{"compound": "Ni5GeS2", "space_group": "I4/mmm, tetragonal", "system": "sheet, 2 monolayers", "method": "rVV10", "work function [eV]": 5.26}
{"compound": "SmPdZn", "space_group": "P-62m", "system": "(10-10) surface, 6.2 Å film", "method": "PBEsol", "work function [eV]": 2.79}
{"compound": "Mg3ZnAl3Ge2", "space_group": "P-62m, hexagonal", "system": "(10-10) face, film 5.8 angstroms in thickness", "method": "r2SCAN-L", "work function [eV]": 4.18}
{"compound": "CaGa4", "space_group": "C2/m, monoclinic", "system": "(010) face, film 9.1 angstroms in thickness", "method": "HSE06", "work function [eV]": 3.97}